crystal, space group, case, functional, remark, result
(10-10) surface of AlN with one NH2 bonded to each outermost aluminum atom and one H to each outermost nitrogen atom, -, "etch step *Al + *NH + HF(g) + NH3(g) → *Al-F + *NH-H + NH3(g) (HF splitting its H-F bond over Al and NH, with NH3 as the proton's relay), cell area 0.93 nm²", rev-vdW-DF2//r²SCAN+rVV10, not checked against measurements, co-adsorption energy of both molecules before reaction (negative if bound) -1.10 eV
reaction Ru(C2H5)Cp(CO)2* → Ru(cyclo[CCHCHCHCH])(C2H5)(CO)2* + H* on Ru(10-15) precovered with 8.9 O per nm², -, supercell area of 1.69 nm², optB88-vdW//rev-vdW-DF2, "the same calculation in rev-vdW-DF2 missed its lab check on clean surfaces' barriers; the layer has a lower arrangement that the search missed; the layer rearranges into a higher form than its reference, and a lower one may exist; the search may have missed a lower arrangement of the layer", energy of the transition state relative to the gas-phase reactant -1.21 eV
hexagonal Hf, P6_3/mmc, "sheared along [1-100] on (0001), cell otherwise free to relax", r²SCAN, not checked against measurements, engineering shear strain at the peak stress 15.4 %
cubic NZr, Fm-3m, interstitial indium diffusion, optB86b-vdW on r²SCAN geometries, not checked against measurements, "migration barrier (in all three dimensions) 2.70 eV; solution energy at the highest saddle (against bulk In) 14.82 eV; energy of the true interstitial above the lowest form, where it takes a host atom's site 2.12 eV; migration barrier as a true interstitial, never resting on a host atom's site 0.58 eV"
solid Cd(diglyme)(hfac)2, -, "molecular solid, space group: P-1, formula units per primitive cell: 4", r²SCAN+rVV10//rev-vdW-DF2, the same calculation in rev-vdW-DF2 missed its lab check on differences between like compounds; melting and decomposition are ignored, log10 of the vapor pressure in Pa (25 °C) -7.0; log10 of the vapor pressure in Pa (75 °C) -3.2; log10 of the vapor pressure in Pa (125 °C) -0.3; log10 of the vapor pressure in Pa (175 °C) 1.9; sublimation temperature at a vapor pressure of 1 Torr 454 K
one Bi atom on defect-free freestanding single-layer 1T-SnS2, -, -, RPBE on r²SCAN+rVV10 geometries, the same calculation in r2SCAN+rVV10 missed its lab check; may not be converged; a lower state that displaces an atom of the sheet isn't counted, "binding energy (at its deepest site, against the free atom, positive if bound) 0.44 eV"
reaction 2 Ni(CH2CHCH2)Cp(g) + 101/14 Al(CH3)3(g) → Ni2Al3(s) + 2 Al(CH3)2Cp(g) + 31/14 AlCp(g) + 11/14 H2(g) + 88/7 CH4(g), -, -, RPBE//rev-vdW-DF2, "this method missed its lab check, putting depositions too far uphill", electronic reaction energy -7.81 eV; reaction free energy with each gas at 1 bar (200 °C) -10.77 eV; reaction free energy with each gas at 1 bar (300 °C) -11.37 eV; reaction free energy with each gas at 1 bar (400 °C) -11.94 eV
"C2H6 adsorbed on aminated monoclinic HfO2(001), with 3.8 bridging NH2 and 3.8 bridging OH per nm²", -, "intact molecule, surface coverage 0.95 nm^-2", ωB97M-V//r²SCAN+rVV10, "not checked against measurements; the surface is metastable, as it has a lower form", adsorption energy (negative if bound) -0.35 eV
corundum (Al2O3), -, "defect pair of an oxygen vacancy defect and lanthanum at the aluminum position (Vac_O–La_Al), spin magnetic moments of 0 and 1 μB in charge states 0 and -1, respectively", HISS + one-dimensional multiphonon theory with HSE06 coupling, "such values missed their lab check badly, and real capture can be far faster", direct multiphonon capture cross-section at 300 K (electron capture at charge 0) 5.8e-17 cm²
pristine Pd(111), -, "surface Pd atom (bonded to 9 Pd, and to O of the adsorbate; 0.1 Å above the adsorbate-free surface's top heavy atom) beside intact adsorbed EtOH, adsorbate coverage of 0.95 per nm²", r²SCAN on r²SCAN+rVV10 geometries, -, "Bader charge of Pd (ground state) 0.10 e; Bader charge of Pd (with the core hole, counting its charge) 0.26 e"
one Cs atom on defect-free freestanding single-layer 1T-PtS2, -, at the highest point of the minimum-energy path through the sheet, r²SCAN+rVV10, -, distance from the sheet's mid-plane 0.55 Å; Bader charge of Cs 0.77 e; Hirshfeld moment of Cs 0.02 μB; net spin moment 1 μB; shortest Cs-S distance 3.03 Å; shortest Cs-Pt distance 3.04 Å
gas-phase conversion of W(CH3)5F to W(CH3)4F2 via protonolysis by HF with release of CH4, -, -, PW6B95-D3(BJ)//ωB97X-D3(BJ), the same calculation in ωB97M-V missed its lab check on transition metals' reaction enthalpies, reaction enthalpy at 298 K -158.0 kJ/mol
amorphous In-Ga-Zn oxide (In:Ga:Zn = 2:1:3), -, "O atom (neighbours Zn at 1.93 Å (which has 4 O), Zn at 2.01 Å (3 O), Zn at 2.07 Å (4 O), In at 2.21 Å (6 O); 3.2 Å from the defect) at interstitial H (charge -1; as H on metal; nearest metals Zn at 1.7 Å, Zn at 1.9 Å, Zn at 2.5 Å, Zn at 2.8 Å and Zn at 3.1 Å)", HSE06 on r²SCAN geometries, such values missed their lab check; a learned potential made the glass; usually not the lowest form at this charge; includes a lasting rearrangement of the glass, quadrupole coupling C_Q of ¹⁷O 2.63 MHz; field-gradient asymmetry η 0.55
cubic GaP, -, "defect pair of a phosphorus vacancy defect and tellurium at the phosphorus position (Vac_P–Te_P), charge +2, atom: P with 4 Ga at 2.31 to 2.39 Å, 3.8 Å from the defect", PBEsol ΔSCF on r²SCAN geometries, "such values missed their lab check, which had only other elements; one k-point can split like atoms by about 0.3 eV", core-level P 2p binding-energy shift (relative to the perfect crystal) 0.71 eV
otherwise bare InN(10-10), -, "reaction CH3* + H* → CH4(g) (recombinative desorption) at two top atoms that face each other across a trough (In-CH3 and N-H), 1.61 nm² supercell", r²SCAN+rVV10, -, C-H distance at the transition state (a bond that the reaction forms) 1.36 Å; In-C distance at the transition state (a bond that the reaction breaks) 2.48 Å; N-H distance at the transition state (a bond that the reaction breaks) 1.40 Å; lower bound on the transition state's imaginary frequency 1374 cm-1
bare Mo(110) surface, -, "gain peak (mostly the bend of CH bonded to two C and two Mo) in the infrared difference spectrum (after less before, reacting groups only, field normal to the surface, 20 cm-1 line width) of the step C5H5* → C5H4* + H* (earlier: Cp is adsorbed alone), 1.1 nm² surface cell", r²SCAN+rVV10, such values missed their lab check in r2SCAN+rVV10; the product may have lower forms, harmonic wavenumber 1007 cm-1
pristine Ir(111), -, "surface Ir atom (bonded to 9 Ir, and to W of the adsorbate; 0.3 Å above the adsorbate-free surface's top heavy atom) beside intact adsorbed WCl6, adsorbate coverage of 0.98 per nm²", r²SCAN ΔSCF on r²SCAN+rVV10 geometries, "its lab check passed, but had no case like this; at best metastable, as a reacted form is lower", "core-level Ir 4f7/2 binding energy (from the Fermi level, calibrated to one measured line) 60.80 eV; core-level Ir 4f7/2 binding-energy shift (relative to the substrate's own line) -0.01 eV; initial-state part of the Ir 4f7/2 shift (relative to the substrate's own line) -0.31 eV; final-state (screening) part of the Ir 4f7/2 shift (relative to the substrate's own line) 0.30 eV"
β-Ga2O3, C2/m, "Rh on Ga's site, octahedral Ga site, neutral, 1e20 defects/cm³", HSE06 (partly with r²SCAN force constants) + T-matrix and Boltzmann transport, the same calculation in r2SCAN missed its lab check, mean phonon-defect scattering rate (1.5 THz) 0.50 ns⁻¹; mean phonon-defect scattering rate (2 THz) 1.7 ns⁻¹; mean phonon-defect scattering rate (3 THz) 5.2 ns⁻¹; mean phonon-defect scattering rate (4 THz) 22 ns⁻¹; mean phonon-defect scattering rate (6 THz) 27 ns⁻¹
one Sc atom on free-standing monolayer InSe with one Se vacancy in the upper face, -, -, RPBE on r²SCAN+rVV10 geometries, not checked against measurements, barrier to pass through the sheet from where it lands (from above) 0.81 eV; barrier to pass through the sheet from where it lands (from below) 0.85 eV
pristine Pt(111), -, "N atom (in N2; bonded to N) of reacted N2O (split into N2 (on Pt) and O (on Pt)), adsorbate coverage of 0.94 per nm²", RPBE ΔSCF on r²SCAN+rVV10 geometries, not checked against measurements; other products may be lower, "core-level N 1s binding-energy shift (relative to N bonded to N and O in gaseous N2O, after adding the adsorbate-free surface's work function) -7.42 eV"
periclase (MgO), -, "defect pair of a magnesium vacancy defect and fluorine at the oxygen position (Vac_Mg–F_O), charge +2, spin 3/2, about C2v symmetry, nucleus: F with 5 Mg at 2.09 to 2.18 Å, part of the defect, 3.05 Å from the atom with the most spin", HSE06, "HSE06, which gave the structure, may spread the hole too far; in a test radical the isotropic part was over 25% off the all-electron value", principal ¹⁹F hyperfine value (smallest in size) -3.24 MHz; principal ¹⁹F hyperfine value (middle in size) -4.31 MHz; principal ¹⁹F hyperfine value (largest in size) -7.67 MHz; core-polarization part of the isotropic ¹⁹F hyperfine coupling -0.69 MHz
gaseous SiMe2(NC4H8), -, name: dimethyl(pyrrolidino)silicon, binary-encounter-Bethe (BEB) theory on Hartree-Fock orbitals with an ωB97M-V threshold, this method missed its lab check, peak total electron-impact ionization cross section 21.3 Å²
CuInP2S6-type monolayer of CuInP2Se6, -, "Pup state at a biaxial strain of +2%, relaxed from a polar geometry", HSE06 on r²SCAN+rVV10 geometries, not checked against measurements, valence band maximum relative to the vacuum above (at K) -6.144 eV; conduction band minimum relative to the vacuum above (at Γ) -4.289 eV
the reaction Si2H6* → 2 SiH3* on Si-terminated CoSi2(111) precovered with 0.7 iPr-dad per nm², -, "1.49 nm² cell, iPr-dad: 1,4-diisopropyl-1,4-diazabutadiene", RPBE//rev-vdW-DF2, -, reverse activation barrier from the separately adsorbed products 2.32 eV; energy of the transition state relative to the gas-phase reactant 1.22 eV
"SiO2(101) (α-cristobalite, 4.9 single silanols/nm²)", -, "band of the bend of OH bonded to Hf and Si (one mode per cell) at the reacting site before the step O-HfBr3* + NH3 → O-HfBr2(NH2)* + HBr (earlier: HfBr4 binds at O-H and loses Br as HBr), 1.6 nm² surface cell", r²SCAN+rVV10, not checked against measurements, "infrared intensity (per cell, field normal to the surface) 100 km/mol"
"α-Ga2O3:Hf (R-3c) with Hf_Ga on 3.12% of Ga sites, 1.3×10²¹ cm⁻³", -, "neutral dopants on a regular lattice, r2SCAN cell of the dopant-free crystal, SOC off", r²SCAN, not checked against measurements, number of free electrons per dopant 1
diamond-cubic Ge, Fd-3m, "N on Ge's site next to a vacancy of Ge, at the measured lattice, charge 0, spin 1/2, about Cs symmetry", DD-PBE0 on HSE06 geometries, probably depends on the cell's size; sensitive to the k-mesh, net spin on all the Ge atoms 1.00 electrons; net spin on all the N atoms 0.00 electrons
amorphous W50Si20N30, -, -, r²SCAN, not checked against measurements; a learned potential made the glass, density 13.04 g/cm³; rough bulk modulus 250 GPa
clean (111) surface of bixbyite In2O3, -, "reaction In(OiPr)* + iPrOH(g) → In(OiPr)2* + H* (on O) at a top In atom (originally bonded to 5 O), 1.78 nm² supercell", ωB97M-V//r²SCAN+rVV10, not checked against measurements; a state may be metastable, reaction energy of the ligand's uptake -1.01 eV
"GaN(10-10), with one OH on each top Ga and one H on each top N", -, "band of the Ga-O stretch of OH bonded to Ga (mixed with the antisymmetric Ga-N stretch of NH bonded to three Ga; 6 modes per cell), 1.0 nm² cell", r²SCAN+rVV10, -, mean length of the stretching bonds 1.828 Å; Cartesian force constant between the bond's two atoms (along the bond) 16.4 eV/Å²
hexagonal Ti, P6_3/mmc, "freestanding 1.86-nm-thick (0001)-oriented thin film, conduction along [11-20] at 300 K, 8 atomic planes thick", PBEsol on rescaled r²SCAN geometries, not checked against measurements; functionals differ widely on its moments, ballistic conductance per width (Fermi level shifted by -0.2 eV) 18.9 G₀/nm; ballistic conductance per width (Fermi level shifted by -0.1 eV) 18.8 G₀/nm; ballistic conductance per width (Fermi level shifted by +0.1 eV) 21.5 G₀/nm; ballistic conductance per width (Fermi level shifted by +0.2 eV) 24.1 G₀/nm
"HfN/o-Hf0.5Zr0.5O2/HfN stack in short circuit ((001)-oriented Pca2_1 film, N-terminated (111) electrodes)", -, "8 cation layers, ordered alloy, rock-salt HfN strained to match the film, abrupt interfaces, single domain, polarization referenced to cubic fluorite", TASK on r²SCAN+rVV10 geometries, the same calculation in r2SCAN+rVV10 missed its lab check; the electrode is strained by up to 5.3%; an electrode reconstructed; sensitive to spin; includes any change in the interface's bonding, change in the electron barrier on polarization switching (pointing away from the electrode minus toward it) 0.92 eV